PBEsol gives orthorhombic NiGe [Pnma, #62] (in the PtGe lattice) a mean nearest-neighbour (NN) spacing of 2.428 angstrom and an average distance from the Ni site to its 10 nearest neighbors of 2.735 angstrom. PBE predicts that monoclinic Ge3Sn3N8 [Pm, #6] (-1% strain applied along the [001] axis) has a cell parameter a of 8.503 angstrom, a unit-cell parameter b of 3.286 angstrom, a c-axis length of 8.454 angstrom, a density ρ of 5.501 g/cm³, a mean nearest-neighbour (NN) spacing of 1.913 angstrom and a d_min(N–first shell) of 1.852 angstrom. WC predicts that rhombohedral NiZnTi2O6 [R3, #146] (-3% strain applied along the [1-100] axis) (remark: doubtful) has a direction-averaged hole mass mh (harmonic mean) of 4.707 m₀. r2SCAN gives Ti3NiSi4 [Pm] (-4.5% biaxial strain in the (100) plane) a DOS within ~0.2 eV of EF of 0.398 states/eV per atom.